otherwise clean GaP(110), reaction SiH3* → SiH2* + H* (decomposition of an adsorbed fragment; the group's H moves to a surface Ga atom that is two bonds from its site, and its Si atom bonds to a surface P atom that is three or more bonds from its site) at two bonded surface atoms (Ga-SiH3 and P-H), 1.25 nm² cell by r²SCAN+rVV10 (remark: charges from the smooth valence density) => net charge on the reacting Ga atom from Bader analysis of the transition state 0.87 e, net charge on the reacting P atom from Bader analysis of the transition state -0.82 e, net charge on the reacting Si atom from Bader analysis of the transition state 1.57 e, net charge on the reacting H atom from Bader analysis of the transition state -0.46 e
otherwise clean Al0.5Ga0.5N(10-10), reaction CH3* + H* → CH4(g) (recombinative desorption) at two bonded surface atoms (Ga-CH3 and N-H), 1.27 nm² cell by r²SCAN+rVV10 (remark: one random arrangement of the alloy) => q_B(reacting Ga, TS) 1.65 e, q_B(reacting N, TS) -2.09 e, q_B(reacting H, TS) 0.34 e, q_B(reacting C, TS) -0.46 e